{"formula": "Mg₄RhAu₂Ag", "sg": "R-3m", "case": "Ca atom occupying a Mg lattice site (next to 3 Ag, 4 Au, 6 Mg and 1 Rh), 1 in 16", "xc": "r²SCAN", "substitution energy [eV]": 0.4}
{"formula": "silicon (Si)", "sg": "Ia-3", "case": "Pb substitutional, 1 in 64", "xc": "r²SCAN", "substitution energy [eV]": 1.2}
{"formula": "CoPdP", "sg": "P4/nmm", "case": "Mn atom occupying a Co lattice site, 1 in 8", "xc": "OFR2", "remark": "doubtful: it includes the strain energy of another functional's geometry", "substitution energy [eV]": 0.4}
{"formula": "palladium diselenide (PdSe₂)", "sg": "Pa-3", "case": "Mo atom occupying a Pd lattice site, 1 in 8", "xc": "r²SCAN", "substitution energy [eV]": -0.2}
{"formula": "Zr5AlSb3", "sg": "P63/mcm", "case": "Sn substituting for Al, 1 in 4", "xc": "DFT-LDA", "remark": "doubtful: it includes the strain energy of another functional's geometry", "substitution energy [eV]": 0.2}
{"formula": "HfNiGa", "sg": "P-62m", "case": "Zn atom occupying a Ga lattice site, 1 in 9", "xc": "HSE", "remark": "doubtful: it includes the strain energy of another functional's geometry", "substitution energy [eV]": 0.7}
{"formula": "Sr₃CoZnO₆", "sg": "R-3c", "case": "Cu atom occupying a Zn lattice site, 1 in 4", "xc": "GGA-PBEsol", "substitution energy [eV]": 1.7}
{"formula": "MAX-phase Mo₂GaC", "case": "Sn atom occupying a Mo lattice site, 1 in 16", "xc": "HSE", "substitution energy [eV]": 3.6}
{"formula": "Sn2GeSi9", "sg": "P1", "case": "Al substituting for Sn (next to 2 Ge and 2 Si), 1 in 4", "xc": "HSE", "remark": "doubtful", "substitution energy [eV]": 0.1}
{"formula": "Cd₂Zn₃Se₅", "sg": "I-4m2", "case": "Cu atom occupying a Zn lattice site (site 1 of 2), 1 in 9", "xc": "GGA-PBEsol", "remark": "doubtful: it relaxed to a cell whose proportions differ from the given one's by over 8%", "substitution energy [eV]": 1.6}
{"formula": "A15 Ti₃Pt", "case": "Ir atom occupying a Ti lattice site, 1 in 24", "xc": "BLYP", "remark": "doubtful: it includes the strain energy of another functional's geometry", "substitution energy [eV]": -1.3}
{"formula": "Ta₃AsP₂", "sg": "P-6m2", "case": "S atom occupying a P lattice site, 1 in 8", "xc": "DFT-LDA", "remark": "doubtful: it includes the strain energy of another functional's geometry", "substitution energy [eV]": -0.4}
{"formula": "PdTl₂", "sg": "I4/mcm", "case": "Cd atom occupying a Pd lattice site, 1 in 8", "xc": "HSE", "substitution energy [eV]": 1.1}
{"formula": "Ti₃GaC", "sg": "R-3m", "case": "Pb atom occupying a Ga lattice site, 1 in 7", "xc": "HSE", "substitution energy [eV]": 1.0}
{"formula": "Pb₂SeTe", "sg": "Pm", "case": "Sb atom occupying a Te lattice site (site 3 of 3), 1 in 6", "xc": "PET-MAD-S 1.6 (machine-learned potential)", "substitution energy [eV]": 1.0}
{"formula": "Ca₂Ga₂O₅", "sg": "Ima2", "case": "S atom occupying an O lattice site (6-fold site), 1 in 20", "xc": "DFT-LDA", "remark": "doubtful: it includes the strain energy of another functional's geometry", "substitution energy [eV]": 4.4}
{"formula": "RuRhCoAl3", "sg": "P4mm", "case": "Zn substituting for Al (next to 4 Rh and 4 Ru), 1 in 12", "xc": "PET-MAD-S 1.6 (machine-learned potential)", "substitution energy [eV]": 1.5}
{"formula": "sodium gallate (NaGaO₂)", "sg": "I-42d", "case": "Li atom occupying a Na lattice site, 1 in 8", "xc": "PET-OMAD-S (machine-learned potential)", "substitution energy [eV]": -0.3}
{"formula": "Nb₃N", "sg": "Pnma", "case": "Zr atom occupying a Nb lattice site (14-fold site), 1 in 24", "xc": "PET-OMAD-S (machine-learned potential)", "substitution energy [eV]": -0.4}
{"formula": "Zr₂Pt₃Se₁₀", "sg": "P-3m1", "case": "Sb atom occupying a Se lattice site (site 4 of 5), 1 in 30", "xc": "TM", "remark": "doubtful: it includes the strain energy of another functional's geometry", "substitution energy [eV]": 2.1}
{"formula": "BaCu2Al3", "sg": "Cmcm", "case": "Ni substituting for Cu, 1 in 8", "xc": "MACE-MPA-0 (machine-learned potential)", "substitution energy [eV]": -0.6}
{"formula": "TaIrSi", "sg": "Pnma", "case": "Ti atom occupying a Ta lattice site, 1 in 8", "xc": "optPBE-vdW", "remark": "doubtful: it includes the strain energy of another functional's geometry", "substitution energy [eV]": -0.7}
{"formula": "SrMgAl₄", "sg": "P-3m1", "case": "Cd atom occupying a Mg lattice site, 1 in 9", "xc": "HSE", "remark": "doubtful", "substitution energy [eV]": 0.4}
{"formula": "VNi", "sg": "Pnma", "case": "Au atom occupying a Ni lattice site (11-fold site), 1 in 16", "xc": "AM05", "remark": "doubtful: it includes the strain energy of another functional's geometry", "substitution energy [eV]": 0.8}